Simulation summary

r²SCAN run on Cl substituting for Al at the Σ5 (310)[001] symmetric tilt grain boundary in L12 Al3Sc, substituting for Al 1.0 Å from the boundary plane, one solute atom per 1.06 nm² (remark: not checked against measurements) finished: E_seg vs. substitutional solute in bulk Al3Sc (E_seg < 0: segregation favored) = -1.97 eV